First-principles data

| Compound | Space group | Method | Remark | Wavenumber of the highest-lying longitudinal polar phonon [cm⁻¹] |
|---|---|---|---|---|
| Ba2 Mo1 O6 Sr1 | I4/m, tetragonal | r2SCAN meta-GGA | has imaginary modes | 702 |
| ZnAu2O4 | I41/amd | r2SCAN meta-GGA | - | 702 |
| As2 Pt1 Rb2 | Cmcm, orthorhombic | r2SCAN and r2SCAN+rVV10 | - | 282 |
| 12R-Rb₂LiFeF₆ | - | r2SCAN+U and HSE06 | - | 563 |
| Cu2 Ni1 O3 | Pmmn, orthorhombic | r2SCAN+U and HSE06 | - | 623 |
| Cs2 O3 Sn2 | Pnma, orthorhombic | r2SCAN and r2SCAN+rVV10 | - | 648 |
| Ag3 F8 Fe1 | P1, triclinic | PBEsol+U | - | 543 |
| Al1 Ge1 Li1 | F-43m, cubic | r2SCAN meta-GGA | - | 354 |
| C2 Na2 Pd1 | P-3m1, trigonal | r2SCAN meta-GGA | - | 525 |
| Y3O2F5 | Pnma | r2SCAN meta-GGA | - | 626 |
| Au1 Gd3 O6 | P-1, triclinic | r2SCAN and HSE06 | - | 675 |
| Ge1 Mg1 Ni1 O4 | Imma, orthorhombic | r2SCAN+U and HSE06 | - | 797 |
| Hf2 N2 O1 | P1, triclinic | r2SCAN meta-GGA | - | 797 |
| Be1 S4 Zn3 | I-42m, tetragonal | r2SCAN meta-GGA | - | 551 |
| Pr1 S6 Tm3 | P2₁/m, monoclinic | r2SCAN meta-GGA | - | 352 |
| Sc1 Se3 Si1 | R-3, rhombohedral | r2SCAN and r2SCAN+rVV10 | - | 438 |
| N3 W1 Y1 | R3c, rhombohedral | r2SCAN meta-GGA | - | 851 |
| Mg2ZnSnF8 | Cmmm | r2SCAN meta-GGA | - | 574 |
| Li2SrTa2O7 | I4/mmm | r2SCAN meta-GGA | - | 838 |
| Cu2 Mg1 S1 Se3 Si1 | Cm, monoclinic | r2SCAN meta-GGA | - | 487 |
| Fe1 Mo3 S4 | P-1, triclinic | r2SCAN and PBEsol+U | - | 408 |
| C₄H₇LiO₂ | P2₁/c, monoclinic | r2SCAN and r2SCAN+rVV10 | - | 3095 |
| strontium germanate (SrGeO₃) | Pm-3m, cubic | r2SCAN meta-GGA | - | 745 |
| α-BP₃N₆ | - | r2SCAN meta-GGA | - | 1403 |